DFT results

1. amorphous InGaZnO_x (In/Ga/Zn molar ratio 3/1/1), O atom (of a hydroxyl; neighbours Zn at 2.11 Å (which has 4 O), In at 2.26 Å (6 O), In at 2.28 Å (5 O); H at 0.977 Å; 0.98 Å from the defect) at interstitial H (charge +1; as a hydroxyl; nearest metals In at 2.6 Å, In at 2.7 Å, Zn at 2.9 Å, In at 2.9 Å and In at 3.1 Å): HSE06 ΔSCF on r2SCAN geometries (remark: a learned potential made the glass; without the cell's charged background, about 0.2 eV higher per unit of positive charge) E_B(O 1s) − ⟨E_B(O 1s, defect-free film)⟩ 1.80 eV
2. gas-phase dissociative ionization e⁻ + LaCp3 → LaCp2⁺ + Cp + 2 e⁻: B2GP-PLYP-D3(BJ)//ωB97X-D3(BJ) (remark: not checked against measurements) 0 K thermochemical threshold energy 9.02 eV
3. diamond cubic Si, defect pair of Al at a substitutional site and Pt at a substitutional site, charge -1, atom: Si with 3 Si at 2.31 to 2.36 Å and 1 Pt at 2.33 Å, 2.3 Å from the defect: PBEsol ΔSCF on r2SCAN geometries (remark: such values missed their lab check; the ground state's spin is unsure; one k-point can split like atoms by about 0.3 eV; the frozen core may make Si's shifts 10 to 20% too large) ΔBE(Si 2p) vs. defect-free bulk -0.82 eV
4. neutral Mn atom interacting with a neutral Cd atom in vacuum, lab energies for Cd on stationary Mn, classical scattering off the repulsive wall of the lowest electronic state found: scalar-relativistic r2SCAN (remark: not checked against measurements) nuclear stopping cross-section S_n(E) at E = 305 eV 583 eV Å², nuclear stopping cross-section S_n(E) at E = 914 eV 1050 eV Å², nuclear stopping cross-section S_n(E) at E = 3046 eV 1890 eV Å², nuclear stopping cross-section S_n(E) at E = 9139 eV 3030 eV Å²
5. hydrogenated amorphous silicon carbon nitride (SiCN:H) with 39 at.% H (model composition Si₃₆N₂₂C₂₈H₅₄), reaction Si-CH3 + HCl → Si-Cl + CH4 of one molecule with one Si-CH3 bond, for one 1.87 Å Si–C bond selected for low transition-state energy, attacked Si coordinated by 1 N and 3 C, leaving C by 3 H and 1 Si, at 111°, 111° and 112° to the breaking bond: r2SCAN+rVV10 (remark: the glass is a bond-switching model) calculated zone-centre energy gap of the cell prior to the molecule's arrival 3.81 eV, calculated Γ-point band gap of the supercell in the pre-reaction complex 3.81 eV, calculated Γ-point band gap of the product supercell 3.79 eV
6. SiH₃N(C(CH₃)(NCH(CH₃)₂))(CH(CH₃)₂)* → SiH₂N(C(CH₃)(NCH(CH₃)₂))(CH(CH₃)₂)* + H* on the Ni/Si-terminated NiSi(111) surface: r2SCAN+rVV10//rev-vdW-DF2 (remark: the same calculation in rev-vdW-DF2 missed its lab check) forward activation barrier from the adsorbed reactant 0.19 eV, transition-state energy referenced to the vapor-phase reactant -1.36 eV
7. gaseous InMe(AsH3), name: (arsine)(methyl)indium: binary-encounter-Bethe (BEB) theory on Hartree-Fock orbitals with an ωB97M-V threshold (remark: not checked against measurements) electron collisional ionisation rate coefficient in a Maxwellian plasma with kT_e = 2 eV 1.2e-15 m³/s, electron collisional ionisation rate coefficient in a Maxwellian plasma with kT_e = 3 eV 6.1e-15 m³/s, electron collisional ionisation rate coefficient in a Maxwellian plasma with kT_e = 5 eV 2.8e-14 m³/s, electron collisional ionisation rate coefficient in a Maxwellian plasma with kT_e = 10 eV 1.1e-13 m³/s
8. monoclinic InGaZnO₄ [P2/m], Tc at the Ga position, cation-ordered cell, M = 1 μB at charge +3, M = 2 μB at charge +2: DD-r2SCAN configuration-coordinate difference ΔQ between the q = +3 and q = +2 equilibrium geometries 2.19 amu^½ Å, maximum atomic displacement between charge states +3 and +2 0.09 Å
9. dissociative attachment (e + CaO → Ca + O⁻, gas phase): CCSD(T)//ωB97X-D3(BJ) (remark: not checked against measurements) 0 K thermochemical threshold energy 2.55 eV
10. Sc(OH)₂(H₂O)–NHSc(OH)₂(H₂O) + H₃O⁺(aq) (Sc–N acid hydrolysis, ScN cluster model), hydrolysis reaction, 3 additional explicit waters, etchant concentration 1 mol/L: LC-ωPBE-D3(BJ)/SMD//B3LYP-D4 (remark: this method missed its lab check; the metal has fewer neighbors than in many solids, so may react far more easily than its film; the metal may hold too few waters; ωB97M-V's barriers on metals are below measured ones; forms with a further bridge, which can be much lower, were left out) Gibbs free energy of activation ΔG‡ at 25 °C for the greatest climb from the reactants or any previously reached minimum 60.0 kJ mol⁻¹, lg(k/s⁻¹) per bond from Eyring theory at 25 °C and c(etchant) = 1 mol/L 2.3
11. AlN [P6₃mc], ordered alloy with Ga on 1 of 8 Al sites, WZ structure, P3m1 Al₇GaN₈ cell, charge state q = 0, (10-10)[-12-10] shear loading, other σ_ij = 0: DFT-r2SCAN volumetric strain at a shear strain of 1.4% 0.0 %, volumetric strain at a shear strain of 3.5% 0.0 %, volumetric strain at a shear strain of 7% -0.1 %, volumetric strain at a shear strain of 10.5% -0.3 %, volumetric strain at a shear strain of 14% -0.7 %, volumetric strain at a shear strain of 17.5% -1.2 %
12. CN on CH-precovered Ir(111) (7.8 CH/nm²), slab cell with a surface area of 1.03 nm²: optB88-vdW//rev-vdW-DF2 (remark: the same calculation in rev-vdW-DF2 missed its lab check on clean surfaces) formation energy referenced to gas-phase CH₄, NH₃ and H₂ 2.18 eV, coverage-induced change in adsorption energy from the clean surface (positive if weaker) -0.17 eV